When a defect pair of a S-on-O substitution and a Na-on-Zn substitution in B4 zinc oxide (charge 0, spin 1/2, about C3v symmetry, nucleus: Zn with 4 O at 1.96 to 1.98 Å, 4.58 Å from the atom with the most spin, mean of 6 alike) is calculated with r2SCAN on HSE06 geometries (remark: this charge is never the stable one; the isotropic part lacks core polarization), the a_iso(⁶⁷Zn) is -2.98 MHz and the Zn-67 anisotropic HFCC A_dip (A∥ = A_iso + 2A_dip) is 0.31 MHz.

When Re on Ga's site in InGaZnO4 [P2/m] (Ga and Zn ordered in rows, charge +1, spin 3/2, about C1 symmetry, nucleus: Zn with 4 O at 1.95 to 1.98 Å, 3.52 Å from the atom with the most spin) is calculated with DD-PBE0 on HSE06 geometries (remark: the isotropic part lacks core polarization), the a_iso(⁶⁷Zn) is 9.05 MHz and the Zn-67 anisotropic HFCC A_dip (A∥ = A_iso + 2A_dip) is 0.51 MHz.